r2SCAN run on Tl3AsSe2S (Cm), (010) surface, 4.8 Å film finished: average nearest-neighbour interatomic distance = 2.585 Å, film thickness (nucleus to nucleus) = 5.362 Å, minimum distance between any two atoms = 2.290 Å
PBE run on WSi2, (0001) film, about 9 Å thick, with Cu for the outermost Si finished: average nearest-neighbour interatomic distance = 2.520 Å, height difference Δz between the highest and lowest atoms = 6.875 Å, minimum distance d_min from a substitution site to any atom in the rest of the slab = 2.655 Å
rev-vdW-DF2 run on rhombohedral PbBr₂ (lead bromide) (R3̄m, No. 166), 2D sheet, 3L finished: average nearest-neighbour interatomic distance = 3.062 Å, height difference Δz between the highest and lowest atoms = 16.13 Å, mean layer spacing = 6.370 Å
r2SCAN run on monoclinic Ge₂Sc₂SeTe₄ (Cm, No. 8), (010) facet, film thickness 8.6 Å finished: average nearest-neighbour interatomic distance = 2.705 Å, film thickness (nucleus to nucleus) = 6.636 Å, minimum distance between any two atoms = 2.523 Å